trigonal Ti2TaRu6Al3 (space group P-3m1), neutral vacant titanium site, 36-site supercell, all Δμ = 0 relative to the elemental phases by vdW-DF-cx (remark: doubtful: it includes the strain energy of another functional's geometry) => E_form 5.23 eV
tetragonal BaPdGa6 (space group P4/mmm), neutral antisite gallium on the palladium sublattice, 32-site supercell, all Δμ = 0 relative to the elemental phases by MACE-MPA-0 (machine-learned potential) => E_form 1.30 eV
orthorhombic GeSi11 (space group Fmm2), neutral vacant silicon site (site 8 of 8), 36-atom cell, Ge-rich growth conditions by MACE-MPA-0 (machine-learned potential) => E_form 2.52 eV
rhombohedral SrZn3Sb3 (space group R-3), neutral zinc interstitial, 28-site supercell, all Δμ = 0 relative to the elemental phases by DFT-r2SCAN => E_form -0.42 eV
MgAuF5 (space group P-1), neutral Au-on-Mg antisite, 28-atom cell, from the pure elements by MACE-MPA-0 (machine-learned potential) => E_form 8.28 eV
monoclinic Mg2ZrRh (space group C2/m), neutral antisite rhodium on the magnesium sublattice (12-fold site), 32-site supercell, all Δμ = 0 relative to the elemental phases by DFT-PBEsol => E_form -0.36 eV
tetragonal Zr3Co2Au (space group P4/mmm), neutral antisite zirconium on the cobalt sublattice, 24-site supercell, all Δμ = 0 relative to the elemental phases by DFT-r2SCAN (remark: doubtful: it includes the strain energy of another functional's geometry) => E_form 2.73 eV
ZnC (space group P-3m1), neutral Zn vacancy, 36-atom cell, C-rich by r2SCAN+D3(BJ) (remark: doubtful) => E_form 0.98 eV
tetragonal Al3AsSb2 (space group I-4m2), neutral antisite antimony on the aluminum sublattice (next to 2 As and 2 Sb), 54-site supercell, all Δμ = 0 relative to the elemental phases by MACE-MPA-0 (machine-learned potential) => E_form 1.28 eV
tetragonal SrPdRhGe2 (space group P4/nmm), neutral antisite germanium on the palladium sublattice, 30-site supercell, all Δμ = 0 relative to the elemental phases by r2SCAN+SOC (remark: doubtful: it includes the strain energy of another functional's geometry) => E_form 0.82 eV
orthorhombic Ba3SnS4 (space group Pmm2), neutral antisite sulfur on the tin sublattice, 32-site supercell, all Δμ = 0 relative to the elemental phases by MACE-MPA-0 (machine-learned potential) => E_form 0.67 eV
tetragonal Sc4TiAs5 (space group I4/m), neutral vacant scandium site, 40-site supercell, all Δμ = 0 relative to the elemental phases by r2SCAN+rVV10 => E_form 4.52 eV
tetragonal KCaAs (space group P4/nmm), neutral vacant potassium site, 24-site supercell, all Δμ = 0 relative to the elemental phases by AM05 (remark: doubtful: it includes the strain energy of another functional's geometry) => E_form 2.15 eV
tetragonal NbMnRu2 (space group P4/mmm), neutral antisite niobium on the manganese sublattice, 32-site supercell, all Δμ = 0 relative to the elemental phases by PET-OMat-S (machine-learned potential) => E_form -0.29 eV
orthorhombic ZrVNi (space group Amm2), neutral antisite vanadium on the nickel sublattice (next to 2 Ni, 4 V and 6 Zr), 36-site supercell, all Δμ = 0 relative to the elemental phases by PET-OMat-S (machine-learned potential) => E_form 0.73 eV
ScAu4Zn3 (space group P4/mmm), neutral Zn vacancy (site 3 of 3), 32-atom cell, from the pure elements by OFR2 (remark: doubtful: it includes the strain energy of another functional's geometry) => E_form 0.61 eV
tetragonal Pd5SnSi (space group P4/mmm), neutral vacant tin site, 28-site supercell, all Δμ = 0 relative to the elemental phases by r2SCAN+rVV10 => E_form 3.54 eV
As10Te3 (space group R-3m), neutral As vacancy (site 1 of 5), 52-atom cell, As-rich by rVV10 => E_form 1.44 eV
trigonal In2Al2P3As (space group P3m1), neutral vacant indium site (site 2 of 2), 32-site supercell, all Δμ = 0 relative to the elemental phases by MACE-MPA-0 (machine-learned potential) => E_form 3.00 eV
Hf3Fe2In (space group P4/mmm), neutral Hf-on-Fe antisite, 24-atom cell, from the pure elements by MS-B86bl (remark: doubtful: it includes the strain energy of another functional's geometry) => E_form 3.12 eV
rhombohedral Ti5Si (space group R32), neutral interstitial nitrogen atom, 24-atom cell, Ti-rich growth conditions by rev-vdW-DF2 (remark: doubtful: it includes the strain energy of another functional's geometry) => E_form -2.54 eV
Zr5RhZn4 (space group P4/mmm), neutral B interstitial, 40-atom cell, from the pure elements by DFT-r2SCAN => E_form -0.24 eV
monoclinic Pb4SeTe3 (space group C2/m), neutral vacant tellurium site (site 1 of 3), 48-site supercell, all Δμ = 0 relative to the elemental phases by r2SCAN+rVV10 (remark: doubtful: it includes the strain energy of another functional's geometry) => E_form 2.60 eV
trigonal Mg2Cd3HgTe6 (space group P3m1), neutral vacant cadmium site (site 1 of 3), 36-site supercell, all Δμ = 0 relative to the elemental phases by PBEsol+D3(BJ) (remark: doubtful: it includes the strain energy of another functional's geometry) => E_form 2.79 eV